DFT results

NiAs-type magnesium telluride, -1.5% biaxial strain in the (11-20) plane by r2SCAN meta-GGA → energy relative to the unstrained cell 3.606 meV/atom, mean in-plane stress, positive in tension -1.481 GPa